Calculated properties

Formula, Space group, Case, Theory, Surface energy [J/m2]
(10-10)-oriented ordered Sn0.5Ge0.5 surface, #194, d_slab = 10.1 Å, LDA, 0.48
(1 0 1)-oriented KNi2Se2 surface, #139, d_slab = 3.7 Å, PBEsol, 0.40
(11-20)-oriented ordered Cd0.5Zn0.5Se surface, #156, d_slab = 6.3 Å, MACE-MPA-0 (machine-learned potential), 0.25
alpha-LiAlO2, R-3m, "(11-20) surface, 4.2 Å film", PBEsol, 2.36